* (010) orthorhombic VO2 surface [Pnma], thickness t = 5.7 Å: PBE+U (remark: doubtful: it includes the strain energy of another functional's geometry) γ_surf 0.36 J/m^2
* YCI [C2/m], sheet, 1 layer: DFT (LDA) formation energy from the elements -1.10 eV per atom